First-principles data

the reaction cyclo[C(CHC)CCCHCHCH]* + O* → cyclo[C(CC)CCCHCHCH]* + OH* on Mo(321) by rev-vdW-DF2 (remark: this method missed its lab check) => energy barrier measured from the isolated adsorbed reactants 1.82 eV
surface reaction CH$_2$CHCH$_2$* + O* ⟶ CH$_2$CCH$_2$* + OH* on the Ru(0001) slab by rev-vdW-DF2 (remark: this method missed its lab check) => energy barrier measured from the isolated adsorbed reactants 1.52 eV